Computed values

| Formula | Space group | System | Method | Result |
|---|---|---|---|---|
| SnGeSi | P-3m1 | neutral V(Ge) center, supercell of 24 atoms | r²SCAN | mean outward relaxation of the nearest neighbours around the defect -0.547 Å; largest host-atom relaxation distance 2.050 Å |
| Na2ScO6I | R-3 | - | LDA | harmonic mean of the directional hole effective masses 3.554 mₑ |